cristobalite-like GeSe2 (I-42d), Ti on Ge's site by r2SCAN+rVV10 => d_min(Ti–Se), q = 0 2.40 Å, off-center displacement of Ti (charge state 0) 0.02 Å, d_min(Ti–Se), q = -1 2.42 Å, off-center displacement of Ti (charge state -1) 0.01 Å, d_min(Ti–Se), q = -2 2.46 Å, off-center displacement of Ti (charge state -2) 0.36 Å
Ti substituting for Mo in free-standing monolayer 2H-MoSe₂ by hybrid DFT (HSE06) (remark: such sites, shapes and spins missed their lab check) => shortest Ti–Se bond length, charge state +1 2.53 Å, Bader partial charge on the Ti atom, cell charge +1 1.63 e, shortest Ti–Se bond length, charge state 0 2.52 Å, Bader partial charge on the Ti atom, cell charge 0 1.61 e, total spin magnetisation (q = -1) 1 μB, shortest Ti–Se bond length, charge state -1 2.49 Å
2H-WSe2 (P63/mmc), interstitial Ti by DD-RSH-CAM => d_min(Ti–Se), q = +2 2.60 Å, d_min(Ti–Se), q = +1 2.60 Å, d_min(Ti–Se), q = 0 2.60 Å